DFT (PBEsol) run on hexagonal Cu3Ga2Y [P63/mmc, hexagonal], (10-10) slab, 10.6 Å thick layer finished: surface energy = 1.7 J/m²
rev-vdW-DF2 run on cubic AgPdZn2 [Fm-3m, cubic], (110) slab, 6.5 Å thick layer (remark: doubtful: it includes the strain energy of another functional's geometry) finished: surface energy = 1.1 J/m²
PET-OMAD-S (machine-learned potential) run on tetragonal PtRhScY [P4mm, tetragonal], (110) slab, 7.0 Å thick layer finished: surface energy = 1.3 J/m²
HSE06 hybrid DFT run on Y3Co [Pnma], (001) surface, 6.2 Å film (remark: doubtful: it includes the strain energy of another functional's geometry) finished: surface energy = 1.0 J/m²
mBEEF run on tetragonal NiRh2Ta [I4/mmm, tetragonal], (100) slab, 3.9 Å thick layer (remark: doubtful: it includes the strain energy of another functional's geometry) finished: surface energy = 2.4 J/m²
r²SCAN+rVV10 run on trigonal Al2O6PbZr [P-3m1, trigonal], (11-20) slab, 6.9 Å thick layer finished: surface energy = 0.7 J/m²
DFT-LDA run on monoclinic ordered InP0.5Sb0.5 [C2, monoclinic], (100) slab, 10.9 Å thick layer (remark: doubtful: it includes the strain energy of another functional's geometry) finished: surface energy = 0.6 J/m²
PET-OMat-S (machine-learned potential) run on orthorhombic CeO4Sr2 [Pbam, orthorhombic], (010) slab, 15.4 Å thick layer finished: surface energy = 0.8 J/m²